bare AlN(10-10), surface Al atom (bonded to 3 N, and to Cl of the adsorbate; 0.1 Å below the adsorbate-free surface's top heavy atom; one of 2 alike) beside intact adsorbed Si2Cl6, coverage 1.08 per nm² / r2SCAN ΔSCF on r2SCAN+rVV10 geometries (remark: its lab check passed, but had no case like this; at best metastable, as a reacted form is lower) / EB(Al 2p3/2) − EB(substrate Al 2p3/2): 0.71 eV / initial-state component of the Al 2p3/2 binding energy shift with respect to the substrate line: 0.64 eV / final-state component of the Al 2p3/2 CLS (referenced to the substrate line): 0.07 eV
α-cristobalite SiO2(101) slab carrying 4.9 NH2 per nm² of surface, Al atom (in C4H10AlO; bonded to O and C, and to 2 N of the surface) of the adsorbed product of the step N-H* + AlMe2(OiPr) → N-AlMe(OiPr)* + CH4, coverage 0.61 × 10¹⁴ cm⁻² / PBEsol ΔSCF on r2SCAN+rVV10 geometries (remark: not checked against measurements; one of several forms of this termination; the surface is metastable, as it has a lower form; the product may have lower forms) / Al 2p3/2 core-level shift relative to Al bonded to O and 2 C in gas-phase AlMe2(OiPr): -1.91 eV
clean monoclinic HfO2(001) slab, Al atom (in AlCl2; bonded to 2 Cl, and to 2 O of the surface) of reacted AlCl3 (split into AlCl2 (on Hf and O) and Cl (on Hf)), coverage 0.95 × 10¹⁴ cm⁻² / r2SCAN ΔSCF on r2SCAN+rVV10 geometries (remark: not checked against measurements; the surface is metastable, as it has a lower form; other products may be lower) / Al 2p3/2 binding energy shift relative to Al bonded to 3 Cl in gas-phase AlCl3: -3.18 eV / initial-state contribution to the Al 2p3/2 core-level shift relative to Al bonded to 3 Cl in gas-phase AlCl3: -1.99 eV / screening contribution to the Al 2p3/2 binding energy shift with respect to Al bound to 3 Cl atoms in gaseous AlCl3: -1.19 eV
bare amorphous Al2O3, surface Al atom (bonded to 3 O, and to C of the adsorbate; 0.3 Å below the adsorbate-free surface's top heavy atom) beside intact adsorbed CO, coverage 0.90 per nm² / r2SCAN ΔSCF on r2SCAN+rVV10 geometries (remark: one small patch, and a learned potential made the glass) / EB(Al 2p3/2) − EB(substrate Al 2p3/2): -0.24 eV / initial-state component of the Al 2p3/2 binding energy shift with respect to the substrate line: -0.63 eV / final-state component of the Al 2p3/2 CLS (referenced to the substrate line): 0.39 eV
adsorbate-free Mo (110) facet, Al atom (in C3H11AlN; bonded to 2 H and N, and to 3 Mo of the surface) of reacted AlH3(NMe3) (split into C3H11AlN (on Mo) and H (on Mo)), coverage 0.89 × 10¹⁴ cm⁻² / PBEsol ΔSCF on r2SCAN+rVV10 geometries (remark: not checked against measurements; other products may be lower) / core-level Al 2p3/2 binding-energy shift (relative to Al bonded to 3 H and N in gaseous AlH3(NMe3), after adding the adsorbate-free surface's work function): -0.75 eV
clean Cu2O(111) surface, Al atom (in CH3Al; bonded to C, and to 3 O of the surface) of reacted AlMe3 (split into CH3Al (on O), CH3 (on O) and CH3CuO (with CuO from the slab, with no bond to the surface)), coverage 0.81 × 10¹⁴ cm⁻² / HSE06 ΔSCF on r2SCAN+rVV10 geometries (remark: not checked against measurements; another termination may be more stable; the surface is metastable, as it has a lower form; includes a rearrangement of the slab; other products may be lower) / Al 2p3/2 binding energy shift relative to Al bonded to 3 C in gas-phase trimethylaluminum: -0.87 eV
bare Al(111), Al atom (in CH3Al; bonded to C, and to 3 Al of the surface) of the adsorbed product of the step AlMe2* → AlMe* + Me* (earlier: AlMe3 monomer dissociates at its bond to Me), coverage 0.91 per nm² / r2SCAN ΔSCF on r2SCAN+rVV10 geometries (remark: not checked against measurements; the product may have lower forms) / core-level Al 2p3/2 binding-energy shift (relative to Al bonded to 3 C in gaseous AlMe3, after adding the adsorbate-free surface's work function): -2.84 eV / initial-state part of the Al 2p3/2 shift (relative to Al bonded to 3 C in gaseous AlMe3, after adding the adsorbate-free surface's work function): 1.01 eV / final-state (screening) part of the Al 2p3/2 shift (relative to Al bonded to 3 C in gaseous AlMe3, after adding the adsorbate-free surface's work function): -3.85 eV
fluorine-passivated Si(100)-2×1 surface with a single F on every dimer atom, Al atom (in C4H10Al; bonded to 2 C, and to 2 F of the surface) of reacted AlEt3 (split into C4H10AlF (with F from the slab, on F) and C2H5 (on Si)), coverage 0.85 × 10¹⁴ cm⁻² / HSE06 ΔSCF on r2SCAN+rVV10 geometries (remark: not checked against measurements; other products may be lower) / Al 2p3/2 core-level shift relative to Al bonded to 3 C in gas-phase AlEt3: 0.61 eV